hybrid DFT (HSE06) run on a Ga vacancy with added H near the interface of amorphous Al2O3 on amorphous InGa3Zn2O8, 2.2 Å into the amorphous InGa3Zn2O8 from interface 1 (remark: one site in one model; includes a wider rearrangement of the stack; the defect moves or rebonds away from this site; not checked against measurements) finished: energy released on binding a free H atom, with the defect in charge state -1 both before and after = 3.86 eV
RPBE//rev-vdW-DF2 run on Mo(CH2CHCH2)3 adsorbed on the Mo(110) surface (remark: the same calculation in rev-vdW-DF2 missed its lab check) finished: energy of formation from Mo(s), CH4(g) and H2(g) = 9.35 eV
DD-PBE0 + transition-state theory with r2SCAN prefactors run on V_O defect in amorphous Ga-Zn oxide, Ga/Zn = 5/1, 174-atom sample no. 4 (remark: a learned potential made the glass; not checked against measurements) finished: common logarithm of the defect's diffusion coefficient in cm² s⁻¹, charge state +2, 100 °C = -20.7, common logarithm of the defect's diffusion coefficient in cm² s⁻¹, charge state +2, 200 °C = -16.7, common logarithm of the defect's diffusion coefficient in cm² s⁻¹, charge state +2, 300 °C = -14.0, common logarithm of the defect's diffusion coefficient in cm² s⁻¹, charge state +2, 400 °C = -12.2
RPBE//r2SCAN+rVV10 run on CoCl2 (10-14) surface, reaction Co(PEt3)2* + 2 Cl* → Co vacancy + CoCl2(PEt3)2(g) at a top Co atom (originally bonded to 5 Cl), 1.49 nm² cell (remark: not checked against measurements; another spin state is close in energy; crowded by its periodic images) finished: etch product desorption energy = -0.87 eV
DFT (LDA) run on layered Ruddlesden-Popper perovskite Ba2HfO4, (001) film at -2% biaxial strain, space group I4/mmm (remark: not checked against measurements) finished: elastic strain energy relative to the stress-free state = 86.4 meV per formula unit, average in-plane stress (tensile positive) = -6.5 GPa
scalar-relativistic ωB97M-V run on free pair of neutral xenon and thallium atoms, lowest electronic state found, relative to the separate atoms (remark: not checked against measurements; lacks spin-orbit coupling, which matters here) finished: interatomic potential at 1.2 Å = 163.5 eV, interatomic potential at 1.3 Å = 110.0 eV, interatomic potential at 1.4 Å = 75.41 eV, interatomic potential at 1.5 Å = 52.47 eV, interatomic potential at 1.6 Å = 36.94 eV, interatomic potential at 1.8 Å = 18.78 eV
HSE06-D3//r2SCAN+rVV10 run on AlMe3 adsorbed on bare GaSb(110), coverage 0.63 per nm², intact (remark: the same calculation in r2SCAN+rVV10 missed its lab check) finished: E(adsorbate/surface) − E(surface) − ½E(Al2Me6) = -0.73 eV
rev-vdW-DF2//r2SCAN+rVV10 run on H/Si(100)-(2×1) at one H per dimer atom, GeCl4 adsorbed, 1.18 nm² cell (remark: not checked against measurements) finished: adsorption energy of the intact molecule, negative when bound = -0.32 eV
harmonic transition-state theory on rev-vdW-DF2 run on reaction Al(Cp)* → Al* + (Cp)* on Al-terminated θ-CuAl2(001) (remark: this method missed its lab check on barriers; no saddle was found on the path) finished: log10 of the forward rate constant in s⁻¹ at 200 °C = 6.2, log10 of the forward rate constant in s⁻¹ at 300 °C = 7.3, log10 of the forward rate constant in s⁻¹ at 400 °C = 8.0, log10 of the backward rate constant in site⁻¹ s⁻¹ at 300 °C and unit coverages = 4.0, common logarithm of the reaction probability per molecule striking the surface from the gas at 300 °C = 0.0
DFT (r2SCAN) run on BN (F-43m), slip by 1/2[1-10] on (111), in the shuffle set, with 2×10²⁰ free electrons per cm³ (remark: not checked against measurements) finished: unstable stacking fault energy γ_usf with in-plane relaxation also allowed = 6898 mJ/m², normalised shear displacement at the peak of the γ-line, relaxed laterally and along the normal = 0.5
r2SCAN ΔSCF run on amorphous 4:2:3 indium-gallium-zinc oxide, In atom (neighbours O at 2.01, 2.08 and 2.08 Å; H at 1.83 Å; nearest metal Ga at 3.17 Å; 1.83 Å from the defect) at an O vacancy holding one H (charge -1; as H on metal; the missing O was bonded to 2 In and 2 Zn; nearest metals In at 2.1 Å, Zn at 2.2 Å, Zn at 2.3 Å, In at 2.4 Å and In at 2.8 Å) (remark: not checked against measurements; a learned potential made the glass; it may ionize in a larger cell; metals trap two of the electrons, and in HSE06 such forms are almost never as stable as charge +1; without the cell's charged background, about 0.2 eV higher per unit of positive charge) finished: In 3d XPS binding energy shift vs. the mean over In atoms in the defect-free film = 0.53 eV
HISS run on interstitial H in amorphous In-Ga-Zn-O with an In:Ga:Zn atomic ratio of 1:2:1, 171-atom sample no. 8 (remark: a learned potential made the glass; the activation energy is too high, to judge by measurements; the highest saddle's energy is only estimated) finished: long-range E_m from the lowest-energy site in the +1 charge state = 1.76 eV
DFT (r2SCAN) run on amorphous In-Zn oxide (In:Zn = 5:1), In atom (neighbours O at 2.06, 2.10, 2.11 and 2.12 Å; H at 2.41 Å; nearest metal In at 3.48 Å; 2.41 Å from the defect) at an O vacancy holding two H (charge +1; as two H on metals; the missing O was bonded to 3 In; nearest metals In at 2.1 Å, In at 2.1 Å, In at 2.2 Å, Zn at 3.3 Å and Zn at 3.4 Å) (remark: a learned potential made the glass; the structure isn't a minimum in HSE06; this form is never the stable one in HSE06) finished: s-channel spin population in the atom's projector augmented-wave sphere = -0.004 electrons, p-electron spin moment of the atom within its PAW sphere = -0.001 electrons, on-site d spin population (PAW sphere) = 0.005 electrons
ωB97M-V//ωB97X-D3(BJ) run on the gas-phase ion-pair formation e⁻ + Al(OEt)3 → Al(OEt)2⁻ + OEt⁺ (rearranged) + e⁻ (remark: not checked against measurements) finished: 0 K thermochemical threshold energy = 9.58 eV
HSE06 on r2SCAN geometries run on amorphous 2:1:3 indium-gallium-zinc oxide, O atom (bonded to 1 Ga and 3 Zn; to 1 In and 3 Zn without the defect; 1.70 Å from the defect) at an O vacancy (charge 0; the missing O was bonded to 1 In, 1 Ga and 2 Zn; nearest metals Zn at 1.7 Å, In at 1.7 Å, Ga at 2.0 Å, Zn at 2.4 Å and Zn at 3.5 Å) (remark: such values missed their lab check; a learned potential made the glass; it may ionize in a larger cell; includes a lasting rearrangement of the glass) finished: ¹⁷O quadrupolar coupling constant C_Q = -1.49 MHz
DFT (r2SCAN) run on the Hf adatom on Al-terminated D022 Al3Hf(001), top atoms shifted to the lowest form found in the cut's own cell (remark: not checked against measurements; its lowest form is Hf on Al's site plus Al adatom; uses lower magnetic states in which it wasn't relaxed) finished: E_f^eff at 300 °C (relative to stoichiometric bulk) = 0.73 eV
r2SCAN+rVV10 run on rock salt GaN with Mg on 4.17% of the cation sites and Si on 4.17% of the cation sites, stress-free, one quasi-random Ga44Mg2Si2N48 cell finished: CN_eff(Ga) = 5.9, mean interatomic distance from Ga to its bonded neighbors = 2.101 Å, CN_eff(Si) = 6.0, mean interatomic distance from Si to its bonded neighbors = 1.954 Å, CN_eff(Mg) = 6.0, mean interatomic distance from Mg to its bonded neighbors = 2.174 Å
r2SCAN+rVV10//rev-vdW-DF2 run on Ru(CH3)Cl(CO)3* dissociation to RuCl(CO)3* + CH3* on RuAl(100)-Al (remark: this method puts whole depositions too far uphill) finished: Δ_rE for separately adsorbed species = -0.87 eV
HSE06 (partly with r2SCAN force constants) + T-matrix and Boltzmann transport run on 4H-silicon carbide (P63mc, #186), lithium substitutional on carbon, 4H polytype, quasi-cubic (k) C site, charge +3, Li relaxed off the site, like an interstitial beside a vacancy, no free-carrier scattering, 1e20 defects/cm³, averaged over directions (remark: the same calculation in r2SCAN missed its lab check on dopants that give free carriers; the defect's scattering is probably a little low; from a small supercell, whose images affect the defect strongly) finished: κ_lat(200 K) = 283 W/m·K, κ_lat(400 K) = 131 W/m·K, κ_lat(600 K) = 91.9 W/m·K
transition-state theory on rev-vdW-DF2 with r2SCAN+rVV10's prefactor run on one iridium atom adsorbed on the bare (0001) face of β-phase Si3N4 (remark: the same calculation in r2SCAN+rVV10 missed its lab check on barriers; the surface is metastable, as it has a lower form) finished: surface-diffusion hop rate per path, lowest-barrier direction, 25 °C = 1.9e-32 s⁻¹, surface-diffusion hop rate per path, lowest-barrier direction, 100 °C = 1.6e-23 s⁻¹, surface-diffusion hop rate per path, lowest-barrier direction, 250 °C = 2.2e-13 s⁻¹, surface-diffusion hop rate per path, lowest-barrier direction, 400 °C = 9.5e-08 s⁻¹
RPBE//rev-vdW-DF2 run on the reaction cyclo[C(CH2CH3)(SiCl2)CHCHCHCH]* → cyclo[C(CH2CH3)(SiCl)CHCHCHCH]* + Cl* on Ni/Si-terminated NiSi(111) (remark: not checked against measurements; the surface itself rearranges) finished: Δ_rE for separately adsorbed species = -0.59 eV
ωB97M-V//ωB97X-D3(BJ) run on H⁻ formation from gas-phase SiHFBr2⁻ by neutral loss of SiFBr2 (remark: not checked against measurements) finished: D(0 K) = 3.81 eV
transition-state theory on rev-vdW-DF2//r2SCAN+rVV10 run on clean (0001) surface of ruthenium, tricarbonyl(trimethylenemethane)ruthenium adsorbed on a full inhibitor layer of acetylacetone (enol) (bound by Hacac → C5H7O2* + ½ H2; 2.5 per nm²), less one molecule per cell,, 1.57 nm² cell (remark: not checked against measurements; it binds more strongly between the inhibitors; with estimated vibrations) finished: activation energy of non-dissociative desorption at 250 °C (Arrhenius) = 0.52 eV, common logarithm of k_des in s⁻¹ for the molecularly adsorbed species leaving intact at 150 °C = 11.3, common logarithm of k_des in s⁻¹ for the molecularly adsorbed species leaving intact at 250 °C = 12.5
DFT (r2SCAN) run on SiGe (F-43m) with P on 0.926% of the Si sites (2.2×10²⁰ cm⁻³), ordered alloy, periodic array of neutral dopants, at the undoped r2SCAN lattice (remark: the same calculation in HSE06 missed its lab check) finished: change in the electron optical mass on including SOC (rigid bands of the undoped host filled with as many electrons) = -1 %